CuAlGeS4 [I-4, tetragonal], N-for-S substitution; r²SCAN with HSE06 band edges; ε(0/-) − Ev 1.17 eV; Ec − ε(0/-) 1.80 eV